{"compound": "Ag₂HgSiTe₃Se", "space_group": "Cm, #8", "method": "DFT (r2SCAN)", "high-frequency dielectric constant ε∞ (r2SCAN)": 10.43}
{"compound": "C4N6", "space_group": "Cmce", "method": "DFT (r2SCAN)", "high-frequency dielectric constant ε∞ (r2SCAN)": 2.85}
{"compound": "Ga₇BN₈", "space_group": "Cm, #8", "method": "DFT (r2SCAN)", "high-frequency dielectric constant ε∞ (r2SCAN)": 5.44}
{"compound": "lanthanum orthoarsenate", "space_group": "I4₁/amd, #141", "method": "DFT (r2SCAN)", "high-frequency dielectric constant ε∞ (r2SCAN)": 3.39}
{"compound": "BaSr3O4", "space_group": "Pm-3m", "method": "DFT (r2SCAN)", "high-frequency dielectric constant ε∞ (r2SCAN)": 3.62}
{"compound": "Ca₃MoN₄", "space_group": "Pmn2₁, #31", "method": "DFT (r2SCAN)", "high-frequency dielectric constant ε∞ (r2SCAN)": 4.97}